transition-state theory on RPBE//r2SCAN+rVV10 predicts that the etch step (*NH)(*O)2SiF + HF(g) + HF(g) → (*NH)(*O)SiF2 + *OH + HF(g) (HF breaking the Si-O back bond, with a second HF as the proton's relay; NH in place of one of the site's O neighbours) on (101)-oriented α-cristobalite SiO2 with 4.9 single surface silanol groups per square nanometer (1.63 nm² cell) (remark: r2SCAN+rVV10 missed its lab check on barriers; a higher saddle may lie on the way) has a log10 of the rate constant of crossing the barrier in s⁻¹ (from the adsorbed state, 25 °C) of -16.6, a log10 of the rate constant of crossing the barrier in s⁻¹ (from the adsorbed state, 250 °C) of -4.5 and a log10 of the rate constant of crossing the barrier in s⁻¹ (from the adsorbed state, 600 °C) of 1.8.